Computed values

Formula	Symmetry	System	measured	Method	Remark	Mean electron effective mass [m_e]
Bi3InS6	R3m	-	-	rev-vdW-DF2	-	0.21
rock salt strontium oxide	Fm-3m	under biaxial strain of +3% in the (110) plane, other dimensions fixed	unstrained SrO (Fm-3m): electron mass = 0.77 m_e (polaron, Hall mobility)	optB86b-vdW	doubtful	0.53
BeNaAgSiSe4	C2	-	-	DFT-PBEsol	-	0.19
C6Cl2N2S4	P21/c	+2.4% biaxial strain in the (001) plane, other dimensions held	-	r²SCAN+D3(BJ)	-	1.66
PNO	Cc	-	-	AM05	-	0.99
La4SiGeBr4	P2/m	-	-	r²SCAN+D3(BJ)	doubtful	0.42
GeSiO4	P-421m	+0.8% (001) biaxial strain	-	DFT-PBEsol	-	0.33
Sr5N2Se2	C2/m	+3% biaxial strain in the (001) plane, other dimensions held	-	DFT-r2SCAN	-	0.26